DFT results

HSE06 on r2SCAN geometries predicts that an O atom (bonded to 2 In and 1 Zn at 1.87 to 2.04 Å) in melt-quenched amorphous InGaZnO4 (quench rate 3 K/ps) (quenched structure 5, no defects) (remark: such values missed their lab check; a learned potential made the glass) has a quadrupole coupling C_Q of ¹⁷O of 4.76 MHz.